Compound	Space group	Functional	Result
Cr4 Mg1 Mn1 Se8	No. 216	r2SCAN	average volume of magnesium atoms by Bader partitioning 6.8 Å^3; average volume of manganese atoms by Bader partitioning 15.6 Å^3; average volume of chromium atoms by Bader partitioning 10.9 Å^3; average volume of selenium atoms by Bader partitioning 29.9 Å^3
Ir1 O6 Sc1 Ti1	No. 163	r2SCAN	average volume of scandium atoms by Bader partitioning 8.6 Å^3; average volume of titanium atoms by Bader partitioning 6.8 Å^3; average volume of iridium atoms by Bader partitioning 11.3 Å^3; average volume of oxygen atoms by Bader partitioning 12.3 Å^3
C10H16Br4Se	C2/c	r²SCAN+rVV10	average volume of carbon atoms by Bader partitioning 8.3 Å^3; average volume of hydrogen atoms by Bader partitioning 6.3 Å^3; average volume of selenium atoms by Bader partitioning 19.1 Å^3; average volume of bromine atoms by Bader partitioning 36.5 Å^3
In1 Rh2 Sc6	No. 71	r2SCAN	average volume of scandium atoms by Bader partitioning 15.0 Å^3; average volume of rhodium atoms by Bader partitioning 31.0 Å^3; average volume of indium atoms by Bader partitioning 40.0 Å^3
Ga7 Pd2 Y3	No. 65	r2SCAN	average volume of yttrium atoms by Bader partitioning 16.1 Å^3; average volume of palladium atoms by Bader partitioning 22.8 Å^3; average volume of gallium atoms by Bader partitioning 19.7 Å^3
Co5 La2 Si4	No. 69	r2SCAN	average volume of lanthanum atoms by Bader partitioning 20.7 Å^3; average volume of cobalt atoms by Bader partitioning 14.5 Å^3; average volume of silicon atoms by Bader partitioning 14.6 Å^3
F4 K3 Rb1	No. 65	r2SCAN	average volume of rubidium atoms by Bader partitioning 25.2 Å^3; average volume of potassium atoms by Bader partitioning 19.9 Å^3; average volume of fluorine atoms by Bader partitioning 18.2 Å^3
Cr1 Ni2 O6 Sn1	No. 146	r²SCAN+U	average volume of nickel atoms by Bader partitioning 8.3 Å^3; average volume of chromium atoms by Bader partitioning 7.6 Å^3; average volume of tin atoms by Bader partitioning 9.9 Å^3; average volume of oxygen atoms by Bader partitioning 11.4 Å^3
Mg7Ag5In	Imm2	r2SCAN	average volume of magnesium atoms by Bader partitioning 8.8 Å^3; average volume of silver atoms by Bader partitioning 32.8 Å^3; average volume of indium atoms by Bader partitioning 34.9 Å^3
In1 N1 Sr2	No. 11	r²SCAN+rVV10	average volume of strontium atoms by Bader partitioning 20.9 Å^3; average volume of indium atoms by Bader partitioning 45.5 Å^3; average volume of nitrogen atoms by Bader partitioning 21.3 Å^3
Ni3 Pt1 Si4	No. 11	r2SCAN	average volume of nickel atoms by Bader partitioning 12.0 Å^3; average volume of platinum atoms by Bader partitioning 19.9 Å^3; average volume of silicon atoms by Bader partitioning 11.5 Å^3
C3 Mn1 U2	No. 71	r2SCAN	average volume of uranium atoms by Bader partitioning 16.8 Å^3; average volume of manganese atoms by Bader partitioning 10.9 Å^3; average volume of carbon atoms by Bader partitioning 11.8 Å^3
As3 Se5 Y8	No. 166	r2SCAN	average volume of yttrium atoms by Bader partitioning 16.0 Å^3; average volume of arsenic atoms by Bader partitioning 33.0 Å^3; average volume of selenium atoms by Bader partitioning 32.3 Å^3
Ta6MoCr	I4/mmm	r2SCAN	average volume of tantalum atoms by Bader partitioning 17.3 Å^3; average volume of molybdenum atoms by Bader partitioning 18.2 Å^3; average volume of chromium atoms by Bader partitioning 13.8 Å^3
Ag1 Co2 Zn3	No. 65	r2SCAN	average volume of cobalt atoms by Bader partitioning 12.9 Å^3; average volume of silver atoms by Bader partitioning 16.6 Å^3; average volume of zinc atoms by Bader partitioning 12.5 Å^3
Ba1 Sb2 Sr1	No. 189	r²SCAN+rVV10	average volume of barium atoms by Bader partitioning 31.2 Å^3; average volume of strontium atoms by Bader partitioning 22.9 Å^3; average volume of antimony atoms by Bader partitioning 53.0 Å^3
Y6C2PS3	C2/m	r2SCAN	average volume of yttrium atoms by Bader partitioning 14.6 Å^3; average volume of carbon atoms by Bader partitioning 21.6 Å^3; average volume of phosphorus atoms by Bader partitioning 28.3 Å^3; average volume of sulfur atoms by Bader partitioning 27.3 Å^3
Na1 Pt2 S3	No. 186	r2SCAN	average volume of sodium atoms by Bader partitioning 10.3 Å^3; average volume of platinum atoms by Bader partitioning 20.7 Å^3; average volume of sulfur atoms by Bader partitioning 23.9 Å^3
Bi2 Pd1 Sn3 Sr3	No. 189	r²SCAN+rVV10	average volume of strontium atoms by Bader partitioning 20.5 Å^3; average volume of palladium atoms by Bader partitioning 24.2 Å^3; average volume of tin atoms by Bader partitioning 32.1 Å^3; average volume of bismuth atoms by Bader partitioning 42.8 Å^3
Y2Zn3Ge	Pmm2	r2SCAN	average volume of yttrium atoms by Bader partitioning 16.6 Å^3; average volume of zinc atoms by Bader partitioning 21.0 Å^3; average volume of germanium atoms by Bader partitioning 25.5 Å^3
Ca1 Ru1 Si1	No. 129	r2SCAN	average volume of calcium atoms by Bader partitioning 15.2 Å^3; average volume of ruthenium atoms by Bader partitioning 20.6 Å^3; average volume of silicon atoms by Bader partitioning 24.1 Å^3
La3RhTe2	I4/mmm	r²SCAN+rVV10	average volume of lanthanum atoms by Bader partitioning 24.1 Å^3; average volume of rhodium atoms by Bader partitioning 35.1 Å^3; average volume of tellurium atoms by Bader partitioning 41.8 Å^3
Tl2RhCl6	R-3	r²SCAN+rVV10	average volume of thallium atoms by Bader partitioning 27.5 Å^3; average volume of rhodium atoms by Bader partitioning 12.4 Å^3; average volume of chlorine atoms by Bader partitioning 25.3 Å^3
Pd1 Si2 Sr1	No. 63	r2SCAN	average volume of strontium atoms by Bader partitioning 17.9 Å^3; average volume of palladium atoms by Bader partitioning 21.9 Å^3; average volume of silicon atoms by Bader partitioning 20.3 Å^3